First-principles data

- Br atom transfer from adsorbed SiBr3Cl to the Si-terminated NbSi2(10-12) surface, leaving SiBr2Cl*: RPBE//rev-vdW-DF2 transition-state energy relative to the gas-phase reactant 0.82 eV
- reaction Si2H6* → 2 SiH3* on Si-terminated C49-TiSi2(021) (axes a < c < b): RPBE//rev-vdW-DF2 (remark: the path may rise further; only an estimate, as no saddle converged; further bonds break past the saddle) transition-state energy relative to the gas-phase reactant 0.54 eV
- reaction Ru(EtCp)(dmpd)* → Ru(CH3C(CH)CHC(CH2)CH3)(EtCp)* + H* on Ru(0001) precovered with 7.5 NH per nm², 1.59 nm² cell, dmpd: 2,4-dimethylpentadienyl: r²SCAN+rVV10//rev-vdW-DF2 (remark: the same calculation in rev-vdW-DF2 missed its lab check on clean surfaces' barriers; any barrier to entering the layer is left out) transition-state energy relative to the gas-phase reactant -0.63 eV
- reaction Mo(CH2CHCH2)Cp(CO)2* → Mo(cyclo[CCHCHCHCH])(CH2CHCH2)(CO)2* + H* on Mo(110) precovered with 1.1 (Cp) per nm², slab area 1.75 × 10⁻¹⁴ cm² per cell: rev-vdW-DF2 (remark: this method missed its lab check on clean surfaces' barriers) transition-state energy relative to the gas-phase reactant -4.30 eV, ΔEa,app (covered − clean), with gas-phase reference states -0.08 eV